Computed values

With HSE06@PBE, we obtain for a sheet of 1T-SnSe2 (P-3m1) (1 layer) an ionisation energy of 6.4 eV.
With GGA-PBE, we obtain for a neutral molybdenum-on-gallium antisite defect (MoGa) in GaMo₂C MAX phase (supercell size: 32 atoms, reference: pure elements) (remark: doubtful: it includes the strain energy of another functional's geometry) a ΔE_f of 1.7 eV.
Calculations on Cu with GGA-PBE yield a D(E) averaged from about 0.4 eV below to about 0.4 eV above E_F of 0.326 states/eV per atom.
With r2SCAN+SOC, we obtain for a tungsten-on-tantalum substitution (WTa) in tantalum nitride (TaN) (P6̄m2) (doped at 1 in 18, biaxially strained by -2.4% in the (0001) plane) an energy of substitution of 1.9 eV.
Calculations on MgCdPbO4 (Imma) with PBE+D3(BJ) (remark: doubtful: it includes the strain energy of another functional's geometry) yield a mixing energy relative to Cd₂PbO₄ and Mg₂PbO₄ in the Fd3̄m structure of 35.97 meV atom⁻¹.
Calculations on a neutral arsenic vacancy (VAs) (8-fold site) in tungsten arsenide (WAs₂) (C2/m) (arsenic-rich, 36 atoms/cell) with MACE-MPA-0 (machine-learned potential) yield a ΔE_f of 1.8 eV.
With GGA-PBE, we obtain for Au4Pd2InBi (P4/mmm) a D(E) averaged from about 0.4 eV below to about 0.4 eV above E_F of 0.401 states/eV per atom.
Calculations on YTi2Si2 (P-3m1) with GGA-PBEsol yield a D(E) averaged from about 0.4 eV below to about 0.4 eV above E_F of 0.864 states/eV per atom, a spin polarization near the Fermi level of 3.22 % and a largest on-site spin moment of 0.545 Bohr magnetons.
With rev-vdW-DF2, we obtain for the (001) facet of intermetallic WPt (Pmma) (d_slab = 15.0 Å) (remark: doubtful: it includes the strain energy of another functional's geometry) a specific surface energy of 2.7 J/m2.
Calculations on the (112̄0) facet of wurtzite InSb (d_slab = 9.4 Å) with DFT-LDA (remark: doubtful: it includes the strain energy of another functional's geometry) yield a specific surface energy of 0.5 J/m2.
With GGA-PBE, we obtain for a neutral antimony vacancy (VSb) in NaCl-type LaSb (32-atom supercell) a D(E) averaged from about 0.4 eV below to about 0.4 eV above E_F of 0.330 states/eV per atom.
With GGA-PBEsol, we obtain for the (001) facet of B31 NiSi (d_slab = 13.8 Å) a D(E) averaged from about 0.2 eV below to about 0.2 eV above E_F of 0.400 states/eV per atom.
Calculations on a neutral arsenic-on-lithium antisite defect (AsLi) in lithium cobalt arsenide (LiCoAs) (P4/nmm) (24-atom supercell) with WC yield a D(E) averaged from about 0.4 eV below to about 0.4 eV above E_F of 0.625 states/eV per atom, a spin polarization near the Fermi level of 4.46 %, a total magnetization of the cell of 0.639 Bohr magnetons and a largest on-site spin moment of 0.087 Bohr magnetons.
With revTPSS, we obtain for ordered Cs₂Te₀.₅Se₂.₅ (Cm) (remark: doubtful: it includes the strain energy of another functional's geometry) a mixing energy relative to Cs₂Te₃ and Cs₂Se₃ in the Cc structure of -25.94 meV atom⁻¹.
With r²SCAN, we obtain for neutral interstitial hydrogen (Hᵢ) in zirconium rhenium silicide (ZrReSi) (P31m) (supercell size: 27 atoms, reference: pure elements) a ΔE_f of 0.0 eV.
Calculations on the (100) facet of intermetallic Ni₂MnGa (I4/mmm) (d_slab = 5.6 Å) with vdW-DF-C09 yield a D(E) averaged from about 0.2 eV below to about 0.2 eV above E_F of 0.690 states/eV per atom, a spin polarization near the Fermi level of -31.10 % and a largest on-site spin moment of 3.930 Bohr magnetons.